With vdW-DF2, we obtain for AlCl₃ adsorbed on the clean W(110) surface (undissociated, 0.88 molecules/nm²) (remark: at best metastable, as a reacted form is lower in r2SCAN+rVV10) a shortest adsorbate–surface Al–W distance of 2.74 Å.